| Formula | Space group | Case | Functional | Remark | Result |
|---|---|---|---|---|---|
| MgO | - | complex formed by Ga at the Mg position and Sc at the Mg position (GaMg–ScMg), net charge 0 e | r2SCAN meta-GGA | - | mean QTAIM charge q(Mg) of 2 atoms 3.5 Å from the centre of the defect 1.66 e |
| bare Cu(100) | - | Mg atom (in C5H5Mg; bonded to 5 C, and to 4 Cu of the surface) of reacted MgCp2 (split into C5H5Mg (on Cu) and C5H5 (on Cu)), coverage 0.99 per nm² | r²SCAN on r²SCAN+rVV10 geometries | other products may be lower | ground-state q_Bader(Mg) 1.52 e; QTAIM charge of Mg in the presence of the core hole, including the hole's charge 1.17 e; core-hole-induced increase in the adsorbate's Bader electron count (overestimates CT) 1.26 |
| quartz (SiO₂) | P3₂21, No. 154 | complex formed by Ga at the Si position and Mg at the Si position (GaSi–MgSi), charge -1, atom: Mg with 4 O at 1.81 to 2.02 Å, part of the defect | r2SCAN meta-GGA | - | Mg Bader charge q (ground state) 1.68 e |
| c-BN | - | complex formed by Mg at the B position and O at the N position (MgB–ON), charge 0, atom: Mg with 1 O at 1.81 Å and 3 N at 1.82 Å, part of the defect | r2SCAN meta-GGA | - | Mg Bader charge q (ground state) 1.56 e |